Calculated properties

tetragonal SnMg2Te4 (I-42m, No. 121) by optPBE-vdW => lowest zone-center optical phonon frequency (negative if imaginary) 49.19 cm^-1
trigonal HfNa2F6 (P-31m, No. 162) by PET-MAD-S 1.6 (machine-learned potential) => lowest zone-center optical phonon frequency (negative if imaginary) 72.21 cm^-1
Ga2B2NP3 (P3m1) by PET-OMat-S (machine-learned potential) => lowest zone-center optical phonon frequency (negative if imaginary) -227.6 cm^-1
VZrS4 (I-4) by PET-OMat-S (machine-learned potential) => lowest zone-center optical phonon frequency (negative if imaginary) 63.17 cm^-1
rhombohedral Zr7HfC4P (R3m, No. 160) by MACE-MPA-0 (machine-learned potential) => lowest zone-center optical phonon frequency (negative if imaginary) 104.1 cm^-1
C7H6N4Se3 (P-1) by PET-MAD-S 1.6+D3(BJ) (machine-learned potential) => lowest zone-center optical phonon frequency (negative if imaginary) 29.61 cm^-1
rhombohedral Zr6CSb (R-3, No. 148) by MACE-MPA-0 (machine-learned potential) => lowest zone-center optical phonon frequency (negative if imaginary) 56.66 cm^-1
tetragonal TiTaSi (P4/nmm, No. 129) by HISS => lowest zone-center optical phonon frequency (negative if imaginary) 140.1 cm^-1
monoclinic SrBaO4 (C2/m, No. 12) by GGA-PBEsol => lowest zone-center optical phonon frequency (negative if imaginary) 53.94 cm^-1, mean electronic dielectric constant ε_∞ 3.610, onset energy of strong light absorption (abs. coeff. 10/μm) 4.062 eV, optical reflectance for 589 nm light 11.45 %, refractive index at 589 nm 2.023, extinction coefficient at 589 nm 0.000
trigonal TiTa3C2Si2 (P3m1, No. 156) by PET-OMat-S (machine-learned potential) => lowest zone-center optical phonon frequency (negative if imaginary) 77.19 cm^-1
hcp Ru (P63/mmc, No. 194), (0001) biaxial strain, ε = -1.6% by r²SCAN => lowest zone-center optical phonon frequency (negative if imaginary) 197.7 cm^-1
trigonal Ni2Co5Mn3 (P3m1, No. 156) by PET-OMat-S (machine-learned potential) => lowest zone-center optical phonon frequency (negative if imaginary) 49.95 cm^-1